Rb<sub>5</sub>SbO<sub>5</sub> in C2, #5 / r²SCAN / number of electrons in occupied 2p states per O atom 5.2 / normalized first moment of the occupied O 2p projected density of states about the VBM -1.43 eV